PBEsol predicts that an SnS-type monolayer of SiGeSeTe (Si and Te above, Ge and Se below) (in a form with no polar shift, on the polar form's lattice) (remark: not checked against measurements; the gap closes, so it's sensitive to the k-mesh) has an energy referenced to the polar state of 32.70 meV per 4-atom cell.